Simulation summary

| formula | system | method | remark | mean absolute ⁷¹Ga quadrupolar coupling constant C_Q over 39 sites where that atom is Ga [MHz] | magnitude of the weakest ⁷¹Ga NMR quadrupolar coupling C_Q among 39 such Ga sites [MHz] | largest magnitude of the ⁷¹Ga quadrupole coupling constant C_Q over 39 sites where the metal is Ga [MHz] | 1σ variability of the ⁷¹Ga QCC magnitude (C_Q) among 39 Ga sites [MHz] | mean magnitude of the ⁷¹Ga quadrupole coupling constant C_Q over the 24 sites bonded to 4 O [MHz] | mean magnitude of the ⁷¹Ga quadrupole coupling constant C_Q over the 14 sites bonded to 5 O [MHz] |
|---|---|---|---|---|---|---|---|---|---|
| amorphous form of Ga<sub>2</sub>O<sub>3</sub> | metal atom (of those within 4 Å) whose 1s level changes most at an O vacancy (charge +2) | HSE06 on r2SCAN geometries | such values missed their lab check; a learned potential made the glass; some sites aren't minima in HSE06; some sites include a lasting rearrangement of the glass | 24.8 | 9.9 | 55.4 | 10.8 | 27.4 | 20.1 |